Calculated properties

At the DFT-PBEsol level, WSeTe in P-3m1 shows a near-Fermi-level density of states (DOS, window half-width ≈ 0.2 eV) of 0.418 states/eV per atom.
According to DFT-r2SCAN, MgLaAg₂ in R-3m (remark: without LO-TO splitting) has a highest phonon wavenumber at q = 0 (without LO–TO splitting) of 227 cm-1.
At the DFT-r2SCAN level, Cd₆HgSe₃Te₄ in R3m shows a lattice constant a of 4.514 Å, a c-axis length of 77.28 Å, a crystal density of 5.926 g/cc and a mean nearest-neighbour distance of 2.733 Å.
When CsBr (Pm-3m) is measured, the shear modulus is 8.8 GPa and the Young's modulus is 22 GPa. According to DFT-PBEsol, B1 CsBr has a GH of 5.67 GPa, an E_Hill of 14.79 GPa, an elastic stiffness constant C11 of 29.95 GPa, an elastic stiffness constant C12 of 3.94 GPa, an elastic stiffness constant C44 of 3.00 GPa and a largest normal-mode wavenumber at the simulation cell's Brillouin-zone center of 75.39 cm-1.